DFT results

| crystal | symmetry | case | theory | absorption edge at α = 10 μm⁻¹ [eV] | reflectance at 589 nm [%] | optical constant n at 589 nm | imaginary part of the refractive index at 589 nm | optical constant n at 193 nm | imaginary part of the refractive index at 193 nm |
|---|---|---|---|---|---|---|---|---|---|
| tetragonal Be1 Ca1 O2 | I-42d, #122 | biaxial ε∥ = +1%, (001) plane | DFT-HSE06 | 7.415 | 7.859 | 1.779 | 0.000 | 2.075 | 0.000 |